Computed values

According to SCAN, Sb2SO6 [Ccce] (in the Sb2SeO6 lattice) has a me* of 0.87 m0. At the rev-vdW-DF2 level, HfZr4Se5Te5 [P3m1] (-1.5% uniaxial deformation along [1-100]) shows a volume per atom of 27.3 Å³/atom.